Calculated properties

Task: estimate the r2SCAN with semicore states result for an O atom (bonded to 1 In and 2 Zn at 1.85 to 2.08 Å) in amorphous InGaZnO4 of low density (4.75 g/cm³) (defect-free, quenched sample 2) (remark: such values missed their lab check; a learned potential made the glass).
Answer: oxygen-17 quadrupolar coupling C_Q 5.77 MHz